Task: estimate the r2SCAN on r2SCAN+rVV10 geometries result for a surface Ru atom (bonded to 9 Ru, and to C of the adsorbate; 0.1 Å above the adsorbate-free surface's top heavy atom) beside intact adsorbed hexafluoroacetylacetone (enol) on clean Ru(0001) surface (at a coverage of 0.99/nm²).
Answer: ground-state partial charge on Ru from Bader analysis 0.07 e and QTAIM charge of Ru in the presence of the core hole, including the hole's charge -0.23 e

Q: What does r2SCAN on r2SCAN+rVV10 geometries give for a Ru atom (in C14H17Ru; bonded to 8 C, and to 2 Al and Ru of the surface) of reacted Ru(EtCp)2 (split into C14H17Ru (on Al and Ru) and H (on Ru)) on clean RuAl(110) (at a coverage of 1.00/nm²) (remark: other products may be lower)?
A: The ground-state partial charge on Ru from Bader analysis is 0.15 e, the QTAIM charge of Ru in the presence of the core hole, including the hole's charge is -0.09 e and the Bader electron gain ΔN of the adsorbate in response to core ionization (overestimates the transferred charge) is 0.91.